Calculated properties

Crystal  Space group  Method  Remark  ω_max(Γ) [cm^-1]
MgBe3SeTe3  R3m, rhombohedral  GGA-PBEsol  without LO-TO splitting  536